Computed values

In9Sn2Bi (P4/mmm), neutral In vacancy (site 1 of 4), 24-atom cell | HSE06 | density of states within about 0.4 eV of the Fermi level: 0.490 states/eV per atom
Cu₄ZnCdAl₂Te₈ (Amm2) | PBEsol | density of states within about 0.4 eV of the Fermi level: 0.450 states/eV per atom | energy of mixing from Cu2ZnAlTe4 and Cu2CdAlTe4 in the I-42m structure: 2.004 meV/atom
VW₅Mo₆ (Immm), Pb_Mo defect (next to 2 V and 6 W), 1 in 12 | r²SCAN | density of states within about 0.4 eV of the Fermi level: 0.523 states/eV per atom
BaCaNi4Ge2 (P-6m2), Pt substituting for Ni (6-fold site), 1 in 16 | PBEsol | density of states within about 0.4 eV of the Fermi level: 0.621 states/eV per atom